Within r2SCAN, In3GaSe4 (I-42m) is found to have an a of 8.132 Å, a unit cell dimension c of 6.591 Å, a density ρ of 5.563 g cm⁻³ and an average nearest-neighbor distance of 2.676 Å.

Within PBE+D3(BJ), AlB₃N₄ (No. 25) is found to have an a of 2.639 Å, a cell length b of 6.643 Å, a unit cell dimension c of 4.705 Å, a density ρ of 2.324 g cm⁻³, an average nearest-neighbor distance of 1.499 Å and a shortest center-to-vertex distance in the B coordination polyhedron of 1.366 Å.

D023 ZrAl3 (I4/mmm) was studied in r2SCAN, where its a equals 3.998 Å, its unit cell dimension c equals 17.21 Å, its density ρ equals 4.156 g cm⁻³, its average nearest-neighbor distance equals 2.828 Å, its shortest center-to-vertex distance in the Al coordination polyhedron equals 2.827 Å and its longest Al–neighbour distance in the first coordination sphere equals 3.015 Å. Experimentally, ZrAl3 (I4/mmm) has a = 4.014, c = 17.32 Å (tetragonal) and a density of 4.1 g/cm³ (tetragonal).

Hf₂Ti₂VN₅ (No. 44) was studied in PBEsol, where its a equals 3.055 Å, its cell length b equals 4.332 Å, its unit cell dimension c equals 15.22 Å, its density ρ equals 9.455 g cm⁻³ and its average nearest-neighbor distance equals 2.130 Å.

YErV₂O₈ (No. 82) (-1.5% biaxial strain in the (001) plane) was studied in PBEsol, where its a equals 4.930 Å, its unit cell dimension c equals 11.23 Å, its density ρ equals 5.912 g cm⁻³, its average nearest-neighbor distance equals 1.818 Å, its shortest center-to-vertex distance in the Er coordination polyhedron equals 2.299 Å and its longest Er–neighbour distance in the first coordination sphere equals 2.356 Å.

CrRe (No. 221) (at 16 GPa) was studied in PBE, where its a equals 2.939 Å, its density ρ equals 15.58 g cm⁻³, its average nearest-neighbor distance equals 2.546 Å and its average distance from the Cr site to its 8 nearest neighbors equals 2.546 Å.

FeNiS₄ (No. 10) was studied in LDA, where its a equals 4.445 Å, its cell length b equals 3.387 Å, its unit cell dimension c equals 5.362 Å, its density ρ equals 4.994 g cm⁻³, its average nearest-neighbor distance equals 2.184 Å and its cell angle beta (conventional cell) equals 91.33 °.

PbHgTe₂ (No. 160) was studied in PBE+D3(BJ), where its a equals 4.573 Å, its unit cell dimension c equals 24.88 Å, its density ρ equals 7.329 g cm⁻³ and its average nearest-neighbor distance equals 2.902 Å.